Calculated properties

rev-vdW-DF2 predicts that a neutral selenium-site vacancy (site 1 of 5) in W4Se5Te3 (Pm) (24-atom host supercell, chemical potentials taken from the elemental phases) has a formation energy of 3.45 eV.
DFT (PBEsol) gives the (010) surface of NiAl3 (C2/m) (6.9 Å film) a work function of 4.24 eV.
DFT-LDA gives a neutral Cu interstitial in InGaNAs (P3m1) (36-atom cell, from the pure elements) (remark: doubtful: it includes the strain energy of another functional's geometry) a formation energy of 1.76 eV.
DFT (PBEsol) predicts that a (0001)-oriented surface of BaPb3 (R-3m) (14.3 Å thick) has a work function of 3.22 eV.
DFT (PBEsol) predicts that ZrTaMo2Si8 (C222) has a volume of 14.3 Å³/atom.
DFT (PBEsol) predicts that a (001)-oriented surface of tellurium dioxide (P43212) (7.4 Å thick) has an electron affinity of 2.90 eV.
DFT (PBEsol) gives N substituting for O in β-cristobalite SiO2 (I-42d) (1 in 16) a substitution energy of 5.34 eV.
PW91 gives a (10-10)-oriented surface of Fe2Ni (P-3m1) (13.5 Å thick) (remark: doubtful: it includes the strain energy of another functional's geometry) a surface energy of 2.43 J/m2.
DFT (PBE) gives a neutral fluorine interstitial in SnSi3Ge4 (P3m1) (32-atom host supercell, chemical potentials taken from the elemental phases) (remark: doubtful: it includes the strain energy of another functional's geometry) a formation energy of -2.62 eV.
DFT (PBEsol) gives In3GaAlSb5 (R3m) a volume of 32.3 Å³/atom.
DFT-LDA gives a neutral lithium interstitial in Ga2TeSe (P-6m2) (32-atom host supercell, chemical potentials taken from the elemental phases) (remark: doubtful: it includes the strain energy of another functional's geometry) a formation energy of -0.86 eV.
r2SCAN+D3(BJ)-ATM gives a nanosheet of WSTe (R3m) (number of layers: 4) a cleavage energy of 0.54 J/m2.